GGA-PBEsol gives Mg16Co15SnGe16 in I-42m a modulus of elasticity in shear of 46 GPa and a modulus of elasticity of 119 GPa.
a fit to the RPA's screening (on r²SCAN's bands) gives K4CdAs2 in R-3m a range-separation parameter of the model dielectric function of 1.02 Å⁻¹.
r²SCAN+rVV10 gives K2HgSnSe4 in I-42m a modulus of elasticity in shear of 15 GPa and a modulus of elasticity of 38 GPa.
r²SCAN gives a (1-10)-oriented Lu17Al6CrO36 surface in P1 (remark: may be polar) a surface energy γ of 1.7 J m⁻².
HSE predicts that CuIn2AsTe2 in Imm2 has a calculated electronic band gap of 0.5 eV.
HSE predicts that Ti8O13 in R-3 has a calculated electronic band gap of 0.5 eV.
r²SCAN gives ilmenite-type MgGeO3 in R-3 an ε_elec from r2SCAN of 3.43.
r²SCAN gives a (100)-oriented Al2TeS2 surface in I4_1md a surface energy γ of 0.6 J m⁻².